Task: estimate the DFT-LDA result for Ga9InAl2Se12 (P31m) (remark: doubtful: it includes the strain energy of another functional's geometry).
Answer: energy of mixing from InGa3Se4 and AlGa3Se4 in the P3m1 structure -4.716 meV/atom